compound, case, theory, remark, Hirshfeld moment on Sr [Bohr magnetons], M_tot [Bohr magnetons]
one Sr atom on free-standing monolayer 1H-MoS2 with O substituting both S atoms of one column, relaxed adsorption geometry, r²SCAN+rVV10, the spin state depends on the k-mesh, 0.00, 2